Compound; Space group; Functional; E_form [eV per atom]
Fe12Co3Ni; Pm-3m; r²SCAN; -0.11
Hf4Fe3Co; Pmmm; GGA-PBEsol; -0.38